First-principles data

[MACE-MPA-0+D3(BJ) (machine-learned potential)] Sn4S5Se3 (No. 156) (remark: without LO-TO splitting): highest phonon wavenumber at q = 0 (without LO–TO splitting) = 307 cm⁻¹
[DFT-PBEsol] NiCuAl (No. 107) (remark: without LO-TO splitting): highest phonon wavenumber at q = 0 (without LO–TO splitting) = 318 cm⁻¹
[PET-OMat-S (machine-learned potential)] RhNiAl2 (No. 123) (remark: without LO-TO splitting): highest phonon wavenumber at q = 0 (without LO–TO splitting) = 387 cm⁻¹
[EAM (force field)] AuCuAl4 (No. 97) (remark: without LO-TO splitting): highest phonon wavenumber at q = 0 (without LO–TO splitting) = 260 cm⁻¹
[DFT-PBE] K2PbPCl (No. 65) (remark: without LO-TO splitting): highest phonon wavenumber at q = 0 (without LO–TO splitting) = 307 cm⁻¹
[DFT (LDA)] TiSnS4 (No. 74) (remark: without LO-TO splitting): highest phonon wavenumber at q = 0 (without LO–TO splitting) = 359 cm⁻¹
[DFT-PBEsol] GaAlBi2 (P3m1) (remark: without LO-TO splitting): highest phonon wavenumber at q = 0 (without LO–TO splitting) = 283 cm⁻¹
[PET-OMat-S (machine-learned potential)] Ga3Sn (No. 8) (remark: without LO-TO splitting): highest phonon wavenumber at q = 0 (without LO–TO splitting) = 212 cm⁻¹
[DFT-PBEsol] SrLa (P-6m2) (remark: without LO-TO splitting): highest phonon wavenumber at q = 0 (without LO–TO splitting) = 107 cm⁻¹
[MACE-MPA-0 (machine-learned potential)] Li2TaNbO6 (Amm2) (remark: without LO-TO splitting): highest phonon wavenumber at q = 0 (without LO–TO splitting) = 821 cm⁻¹
[DFT-PBE] TaNbP2 (No. 44) (remark: without LO-TO splitting): highest phonon wavenumber at q = 0 (without LO–TO splitting) = 390 cm⁻¹
[DFT-PBEsol] K5Cl3Br2 (No. 71) (remark: without LO-TO splitting): highest phonon wavenumber at q = 0 (without LO–TO splitting) = 167 cm⁻¹
[DFT-PBEsol] Li2HCl (No. 166) (remark: without LO-TO splitting): highest phonon wavenumber at q = 0 (without LO–TO splitting) = 745 cm⁻¹
[PET-OMat-S (machine-learned potential)] Ti2CSi (No. 31) (remark: without LO-TO splitting): highest phonon wavenumber at q = 0 (without LO–TO splitting) = 533 cm⁻¹
[MACE-MPA-0 (machine-learned potential)] ScCuTe2 (P3m1) (remark: without LO-TO splitting): highest phonon wavenumber at q = 0 (without LO–TO splitting) = 214 cm⁻¹
[DFT-PBEsol] Pb3HgSeTe3 (Amm2) (remark: without LO-TO splitting): highest phonon wavenumber at q = 0 (without LO–TO splitting) = 142 cm⁻¹
[PET-OMAD-S (machine-learned potential)] In4AlP2As3 (No. 5) (remark: without LO-TO splitting): highest phonon wavenumber at q = 0 (without LO–TO splitting) = 402 cm⁻¹
[MACE-MPA-0+D3(BJ) (machine-learned potential)] titanium orthosilicate (No. 65) (remark: without LO-TO splitting): highest phonon wavenumber at q = 0 (without LO–TO splitting) = 853 cm⁻¹
[DFT-PBE] WMoC (No. 14) (remark: without LO-TO splitting): highest phonon wavenumber at q = 0 (without LO–TO splitting) = 711 cm⁻¹
[DFT (LDA)] InGaSe2 (No. 160) (remark: without LO-TO splitting): highest phonon wavenumber at q = 0 (without LO–TO splitting) = 274 cm⁻¹
[DFT (LDA)] Li2TaNbN4 (No. 12) (remark: without LO-TO splitting): highest phonon wavenumber at q = 0 (without LO–TO splitting) = 714 cm⁻¹
[PET-MAD-S 1.6+D3(BJ) (machine-learned potential)] Ga3AlAs2Bi2 (Cm) (remark: without LO-TO splitting): highest phonon wavenumber at q = 0 (without LO–TO splitting) = 343 cm⁻¹
[MACE-MPA-0+D3(BJ) (machine-learned potential)] zinc metastannate (No. 12) (remark: without LO-TO splitting): highest phonon wavenumber at q = 0 (without LO–TO splitting) = 646 cm⁻¹
[SevenNet-l3i5 (machine-learned potential)] GaAl4As5 (R3m) (remark: without LO-TO splitting): highest phonon wavenumber at q = 0 (without LO–TO splitting) = 360 cm⁻¹